[DFT-r2SCAN] CaFeAs2O6 (R3): mean electron mass = 1.89 electron masses
[DFT-PBEsol] orthorhombic lanthanum indate (Pnma, #62), (001)-plane biaxial strain: +2.4%, cell clamped out of plane: mean electron mass = 0.46 electron masses
[DFT-r2SCAN] monoclinic TaLaSrBaO6 (Cm, #8), uniaxially strained by +1.5% along [001]: mean electron mass = 0.92 electron masses
[DFT (LDA)] rhombohedral HgK4P2 (R-3m, #166), +0.5% (11-20) biaxial strain: mean electron mass = 0.29 electron masses
[DFT-PBEsol] tetragonal Pb5Ge3O8 (I4mm, #107): mean electron mass = 0.30 electron masses
[DFT-r2SCAN] delafossite silver aluminate (R-3m, #166), uniaxially strained by +0.75% along [11-20]: mean electron mass = 0.52 electron masses
[DFT-PBEsol] cubic Pb2ZnWO6 (lead zinc tungstate) (Fm-3m, #225), lattice parameters set to Ba2ZnWO6 values (remark: doubtful): mean electron mass = 1.35 electron masses
[DFT-r2SCAN] monoclinic SnPb2MgTe3S (Pm, #6) (remark: doubtful): mean electron mass = 0.28 electron masses